Q: What does r2SCAN give for a Ga atom (neighbours O at 1.84, 1.86, 1.86 and 1.87 Å; nearest metal Zn at 3.00 Å; 4.69 Å from the defect) at an O vacancy (charge +1; the missing O was bonded to 1 Ga and 2 Zn; nearest metals Zn at 1.5 Å, Zn at 1.8 Å, Ga at 2.9 Å, Zn at 3.0 Å and Zn at 3.5 Å) in gallium zinc oxide (amorphous, 1 Ga per 5 Zn) (remark: not checked against measurements; a learned potential made the glass; it may ionize in a larger cell; this method's Ga and In couplings were 30 to 70% too small in two measured radicals; the isotropic part lacks core polarization; this form is never the stable one in HSE06)?
A: The ⁶⁹Ga Fermi-contact hyperfine constant is 182 MHz, the smallest-magnitude principal value of the ⁶⁹Ga hyperfine tensor is 176 MHz, the ⁶⁹Ga HFC tensor principal value of intermediate magnitude is 176 MHz and the largest-magnitude ⁶⁹Ga A-tensor principal component is 194 MHz.